ordered Sn0.25Si0.25Ge0.5 in I-42d, (001) in-plane biaxial strain of -1.5%; GFN1-xTB (tight binding); atomic volume 25 Å^3/atom
C2SiN4 in Pm; PET-OMAD-S (machine-learned potential) (remark: doubtful: the cell isn't fully relaxed); ΔH_f 0.1 eV atom⁻¹